Calculated properties

With r2SCAN meta-GGA, we obtain for Pt3Pd4Mg3P2 (Cmmm, #65) a plasma frequency of 4.19 eV, a rms Fermi velocity of 6.41 ×10⁵ m/s, a resistivity times mean free path of 18.9 ×10⁻¹⁶ Ω m², a lowest plasma frequency of 3.93 eV, a highest plasma frequency of 4.37 eV and a resistivity times mean free path along best axis of 18.0 ×10⁻¹⁶ Ω m².
Calculations on Bi2PdLa (P4/nmm, #129) with r2SCAN+rVV10 yield a plasma frequency of 4.04 eV, a rms Fermi velocity of 5.17 ×10⁵ m/s, a resistivity times mean free path of 17.6 ×10⁻¹⁶ Ω m², a lowest plasma frequency of 2.52 eV, a highest plasma frequency of 4.61 eV and a resistivity times mean free path along best axis of 13.7 ×10⁻¹⁶ Ω m².
With r2SCAN meta-GGA, we obtain for Zn4PdRh3 (I4/mmm, #139) a plasma frequency of 5.14 eV, a rms Fermi velocity of 6.09 ×10⁵ m/s, a resistivity times mean free path of 12.3 ×10⁻¹⁶ Ω m², a lowest plasma frequency of 4.75 eV, a highest plasma frequency of 5.33 eV and a resistivity times mean free path along best axis of 11.6 ×10⁻¹⁶ Ω m².
Calculations on Li2CuAs (P63/mmc) with r2SCAN meta-GGA yield a plasma frequency of 2.06 eV, a rms Fermi velocity of 5.57 ×10⁵ m/s, a resistivity times mean free path of 67.4 ×10⁻¹⁶ Ω m², a lowest plasma frequency of 1.46 eV, a highest plasma frequency of 2.30 eV and a resistivity times mean free path along best axis of 52.0 ×10⁻¹⁶ Ω m².
Calculations on Zn2Pd2CaSr (P-3m1, #164) with r2SCAN meta-GGA yield a plasma frequency of 5.13 eV, a rms Fermi velocity of 7.82 ×10⁵ m/s, a resistivity times mean free path of 15.4 ×10⁻¹⁶ Ω m², a lowest plasma frequency of 3.22 eV, a highest plasma frequency of 5.86 eV and a resistivity times mean free path along best axis of 12.5 ×10⁻¹⁶ Ω m².
With r2SCAN meta-GGA, we obtain for TiGaAl (I41/amd) a plasma frequency of 3.50 eV, a rms Fermi velocity of 5.00 ×10⁵ m/s, a resistivity times mean free path of 20.7 ×10⁻¹⁶ Ω m², a lowest plasma frequency of 3.02 eV, a highest plasma frequency of 3.72 eV and a resistivity times mean free path along best axis of 18.0 ×10⁻¹⁶ Ω m².
Calculations on Y6SbTe3S2 (C2/m, #12) with r2SCAN+rVV10 yield a plasma frequency of 3.02 eV, a rms Fermi velocity of 4.73 ×10⁵ m/s, a resistivity times mean free path of 27.0 ×10⁻¹⁶ Ω m², a lowest plasma frequency of 1.99 eV, a highest plasma frequency of 3.50 eV and a resistivity times mean free path along best axis of 21.3 ×10⁻¹⁶ Ω m².
With r2SCAN meta-GGA, we obtain for Ni15Mg2La2 (R-3m, #166) a plasma frequency of 2.79 eV, a rms Fermi velocity of 2.28 ×10⁵ m/s, a resistivity times mean free path of 18.4 ×10⁻¹⁶ Ω m², a lowest plasma frequency of 2.77 eV, a highest plasma frequency of 2.80 eV and a resistivity times mean free path along best axis of 17.7 ×10⁻¹⁶ Ω m².
Calculations on AgNbHf (P4/nmm, #129) with r2SCAN meta-GGA yield a plasma frequency of 4.94 eV, a rms Fermi velocity of 4.77 ×10⁵ m/s, a resistivity times mean free path of 9.99 ×10⁻¹⁶ Ω m², a lowest plasma frequency of 3.81 eV, a highest plasma frequency of 5.42 eV and a resistivity times mean free path along best axis of 8.14 ×10⁻¹⁶ Ω m².
With r2SCAN meta-GGA, we obtain for Zn4Pt4Mg5 (I4/m, #87) a plasma frequency of 5.14 eV, a rms Fermi velocity of 8.13 ×10⁵ m/s, a resistivity times mean free path of 16.4 ×10⁻¹⁶ Ω m², a lowest plasma frequency of 4.66 eV, a highest plasma frequency of 5.98 eV and a resistivity times mean free path along best axis of 12.3 ×10⁻¹⁶ Ω m².
With r2SCAN meta-GGA, we obtain for MgPt7Ge2Bi2 (I4/mmm) a plasma frequency of 4.56 eV, a rms Fermi velocity of 6.18 ×10⁵ m/s, a resistivity times mean free path of 16.3 ×10⁻¹⁶ Ω m², a lowest plasma frequency of 3.08 eV, a highest plasma frequency of 5.14 eV and a resistivity times mean free path along best axis of 13.1 ×10⁻¹⁶ Ω m².
With r2SCAN meta-GGA, we obtain for AuPdYLa (F-43m, #216) a plasma frequency of 5.01 eV, a rms Fermi velocity of 5.51 ×10⁵ m/s and a resistivity times mean free path of 11.5 ×10⁻¹⁶ Ω m².
Calculations on Zn3Au5Ag2 (C2/c, #15) with r2SCAN meta-GGA yield a plasma frequency of 6.10 eV, a rms Fermi velocity of 9.69 ×10⁵ m/s, a resistivity times mean free path of 13.7 ×10⁻¹⁶ Ω m², a lowest plasma frequency of 5.79 eV, a highest plasma frequency of 6.50 eV and a resistivity times mean free path along best axis of 12.3 ×10⁻¹⁶ Ω m².
Calculations on Pt5Rh3 (Cmmm, #65) with r2SCAN meta-GGA yield a plasma frequency of 7.09 eV, a rms Fermi velocity of 4.34 ×10⁵ m/s, a resistivity times mean free path of 4.94 ×10⁻¹⁶ Ω m², a lowest plasma frequency of 6.87 eV, a highest plasma frequency of 7.30 eV and a resistivity times mean free path along best axis of 4.68 ×10⁻¹⁶ Ω m².
With r2SCAN meta-GGA, we obtain for PdNiBa2N (P4/mmm, #123) a plasma frequency of 3.05 eV, a rms Fermi velocity of 4.90 ×10⁵ m/s, a resistivity times mean free path of 26.4 ×10⁻¹⁶ Ω m², a lowest plasma frequency of 1.83 eV, a highest plasma frequency of 4.61 eV and a resistivity times mean free path along best axis of 11.7 ×10⁻¹⁶ Ω m².
Calculations on AlPt3Y3 (Cmcm, #63) with r2SCAN meta-GGA yield a plasma frequency of 3.36 eV, a rms Fermi velocity of 4.37 ×10⁵ m/s, a resistivity times mean free path of 20.8 ×10⁻¹⁶ Ω m², a lowest plasma frequency of 2.27 eV, a highest plasma frequency of 4.73 eV and a resistivity times mean free path along best axis of 11.8 ×10⁻¹⁶ Ω m².
Calculations on CaYPd (I4mm) with r2SCAN meta-GGA yield a plasma frequency of 4.33 eV, a rms Fermi velocity of 5.32 ×10⁵ m/s, a resistivity times mean free path of 15.4 ×10⁻¹⁶ Ω m², a lowest plasma frequency of 4.27 eV, a highest plasma frequency of 4.44 eV and a resistivity times mean free path along best axis of 15.1 ×10⁻¹⁶ Ω m².
Calculations on RuAgSbO6 (C2/c, #15) with r2SCAN meta-GGA yield a plasma frequency of 0.31 eV, a rms Fermi velocity of 1.54 ×10⁵ m/s, a resistivity times mean free path of 903 ×10⁻¹⁶ Ω m², a lowest plasma frequency of 0.19 eV, a highest plasma frequency of 0.41 eV and a resistivity times mean free path along best axis of 594 ×10⁻¹⁶ Ω m².
Calculations on Zr3MgN (Cmcm, #63) with r2SCAN meta-GGA yield a plasma frequency of 2.89 eV, a rms Fermi velocity of 3.63 ×10⁵ m/s, a resistivity times mean free path of 22.6 ×10⁻¹⁶ Ω m², a lowest plasma frequency of 1.84 eV, a highest plasma frequency of 4.02 eV and a resistivity times mean free path along best axis of 12.4 ×10⁻¹⁶ Ω m².
Calculations on Cu2MgAsSe4 (I-42m) with r2SCAN meta-GGA yield a plasma frequency of 1.77 eV, a rms Fermi velocity of 2.62 ×10⁵ m/s, a resistivity times mean free path of 42.8 ×10⁻¹⁶ Ω m², a lowest plasma frequency of 1.55 eV, a highest plasma frequency of 1.87 eV and a resistivity times mean free path along best axis of 37.1 ×10⁻¹⁶ Ω m².
Calculations on Zn5Rh6Zr (Cmmm, #65) with r2SCAN meta-GGA yield a plasma frequency of 4.51 eV, a rms Fermi velocity of 5.46 ×10⁵ m/s, a resistivity times mean free path of 13.7 ×10⁻¹⁶ Ω m², a lowest plasma frequency of 3.98 eV, a highest plasma frequency of 5.19 eV and a resistivity times mean free path along best axis of 10.8 ×10⁻¹⁶ Ω m².
Calculations on ErAgGe (P-62m) with r2SCAN meta-GGA yield a plasma frequency of 1.36 eV, a rms Fermi velocity of 3.91 ×10⁵ m/s, a resistivity times mean free path of 113 ×10⁻¹⁶ Ω m², a lowest plasma frequency of 0.91 eV, a highest plasma frequency of 1.98 eV and a resistivity times mean free path along best axis of 57.6 ×10⁻¹⁶ Ω m².
With r2SCAN meta-GGA, we obtain for AgCaSrBa2 (P4/mmm, #123) a plasma frequency of 2.31 eV, a rms Fermi velocity of 3.77 ×10⁵ m/s, a resistivity times mean free path of 37.5 ×10⁻¹⁶ Ω m², a lowest plasma frequency of 2.12 eV, a highest plasma frequency of 2.40 eV and a resistivity times mean free path along best axis of 35.7 ×10⁻¹⁶ Ω m².
With r2SCAN meta-GGA, we obtain for SnAl3Au4 (Pmm2, #25) a plasma frequency of 6.74 eV, a rms Fermi velocity of 10.7 ×10⁵ m/s, a resistivity times mean free path of 12.2 ×10⁻¹⁶ Ω m², a lowest plasma frequency of 5.12 eV, a highest plasma frequency of 7.53 eV and a resistivity times mean free path along best axis of 10.2 ×10⁻¹⁶ Ω m².